compound; symmetry; theory; polycrystalline longitudinal sound velocity [km/s]; transverse acoustic velocity vT in polycrystalline form [km/s]; Debye temperature (elastic) [K]
SnBe2GeP2As2; C2; PBEsol; 5.707; 3.398; 416.0
CdCaNaP; F-43m; PET-OMAD-S (machine-learned potential); 4.076; 2.215; 260.7
HgCs2Se; Fm-3m; PET-MAD-S 1.6 (machine-learned potential); 2.030; 1.036; 100.7
MgZn2In2Se6; P1; r2SCAN; 3.656; 1.999; 222.6